DFT results

* monoclinic Co$_8$RhTa$_3$ (space group P2/m, No. 10), vanadium at the tantalum position (next to 12 Co), 1/6 substitution: PBEsol density of states within about 0.4 eV of the Fermi level 1.036 states/eV per atom
* trigonal C$_3$Ta$_2$Ti (space group P$\bar{3}$m1, No. 164), chlorine at the carbon position (site 4 of 4), 1/24 substitution: HSE06 density of states within about 0.4 eV of the Fermi level 0.190 states/eV per atom
* trigonal Pd$_2$Si (dipalladium silicide) (space group P31m, No. 157): rMGGAC density of states within about 0.4 eV of the Fermi level 0.217 states/eV per atom
* orthorhombic Ir$_3$Rh$_3$Ti$_2$ (space group Pmmm, No. 47): PBEsol density of states within about 0.4 eV of the Fermi level 0.786 states/eV per atom